Simulation summary

Tl2NiI2Cl2 in Fmmm by r2SCAN+U+rVV10 shifted to the HSE06 gap => birefringence at long wavelengths 0.123, birefringence at 589 nm 0.092